When a layer of atomic N on the Cu(111) surface (5.9 N atoms/nm²) is calculated with BEEF-vdW on rescaled rev-vdW-DF2 geometries (remark: the same calculation in rev-vdW-DF2 missed its lab check on pure metals; metastable, as a structure with two adatoms bonded lies lower), the reaction energy per N atom for NH3(g) → N* + 3/2 H2(g), negative if exothermic is 2.28 eV.

When a layer of atomic N on the Mo/Si-terminated tetragonal MoSi2(110) surface (9.3 N atoms/nm²) is calculated with RPBE on rescaled rev-vdW-DF2 geometries (remark: the same calculation in rev-vdW-DF2 missed its lab check on pure metals; the layer reconstructs the surface, and other reconstructions may be lower; metastable, as a structure with another adatom moved lies lower), the reaction energy per N atom for NH3(g) → N* + 3/2 H2(g), negative if exothermic is 0.63 eV.